Calculated properties

1. digallium pentatelluride in Cmc21, n-type carriers: HSE06 + spin-orbit coupling Seebeck coefficient at 900 K (doping 1e+18 per cm³) -609 μV/K, Seebeck coefficient at 900 K (doping 1e+19 per cm³) -447 μV/K, Seebeck coefficient at 900 K (doping 1e+20 per cm³) -250 μV/K, Seebeck coefficient at 900 K (doping 1e+21 per cm³) -69 μV/K
2. CuAl3As2Se2 in P-4m2, hole carriers: HSE06 + spin-orbit coupling Seebeck coefficient at 900 K (doping 1e+18 per cm³) 715 μV/K, Seebeck coefficient at 900 K (doping 1e+19 per cm³) 517 μV/K, Seebeck coefficient at 900 K (doping 1e+20 per cm³) 323 μV/K, Seebeck coefficient at 900 K (doping 1e+21 per cm³) 150 μV/K
3. La2Si3O9 in P63/m, n-type carriers: HSE06 + spin-orbit coupling Seebeck coefficient at 900 K (doping 1e+18 per cm³) -704 μV/K, Seebeck coefficient at 900 K (doping 1e+19 per cm³) -505 μV/K, Seebeck coefficient at 900 K (doping 1e+20 per cm³) -309 μV/K, Seebeck coefficient at 900 K (doping 1e+21 per cm³) -125 μV/K
4. SrCa3Hf4O12 in Pm, n-type carriers: HSE06 + spin-orbit coupling Seebeck coefficient at 900 K (doping 1e+18 per cm³) -680 μV/K, Seebeck coefficient at 900 K (doping 1e+19 per cm³) -483 μV/K, Seebeck coefficient at 900 K (doping 1e+20 per cm³) -293 μV/K, Seebeck coefficient at 900 K (doping 1e+21 per cm³) -140 μV/K
5. HgCdTe2 in P3m1, hole carriers: HSE06 + spin-orbit coupling Seebeck coefficient at 900 K (doping 1e+18 per cm³) -111 μV/K, Seebeck coefficient at 900 K (doping 1e+19 per cm³) 310 μV/K, Seebeck coefficient at 900 K (doping 1e+20 per cm³) 212 μV/K, Seebeck coefficient at 900 K (doping 1e+21 per cm³) 72 μV/K
6. Sr3P4O13 in P-1, holes: HSE06 + spin-orbit coupling (remark: The holes are so heavy that they may hop rather than move in bands, which the calculation assumes) Seebeck coefficient at 900 K (doping 1e+18 per cm³) 774 μV/K, Seebeck coefficient at 900 K (doping 1e+19 per cm³) 576 μV/K, Seebeck coefficient at 900 K (doping 1e+20 per cm³) 377 μV/K, Seebeck coefficient at 900 K (doping 1e+21 per cm³) 176 μV/K